1. Q³ α-cristobalite SiO2(101) surface (4.9 SiOH nm⁻²), band of the O-H stretch of OH bonded to Hf and Si (one mode per cell) at the reacting site before the step Hf-O-H* + SiMe3(NMe2) → Hf-O-SiMe3* + HNMe2 (earlier: HfCl4 binds at O-H and loses Cl as HCl, then H2O replaces the grafted group's Cl with OH, releasing HCl (three times)), supercell cross-section 1.6 nm²: GGA-PBEsol ⟨d⟩ of the stretching bonds 0.982 Å